Simulation summary

Cu2In2Te3S (C2)
functional: PET-OMAD-S (machine-learned potential)
volume per atom: 27.2 Å3/atom